When a N_{C} center in Be1 C1 O1 Si1 (space group No. 25) (site fraction 1/8) is calculated with mBJ, the calculated max. energy gap near E_F is 1.984 eV and the calculated energy gap between occupied and unoccupied states is 0.000 eV.